Calculated properties

At the LDA level, monoclinic Ca₄Sn₂SeO₇ in #6 shows an atomic volume of 13.9 Å³ per atom. According to r2SCAN, Al6MoWCo4 in I4/mmm (on the lattice of Ti6MoWCo4) has a mean nearest-neighbour distance of 2.574 Å and an average distance from the Al site to the atoms in its nearest-neighbour shell of 2.779 Å.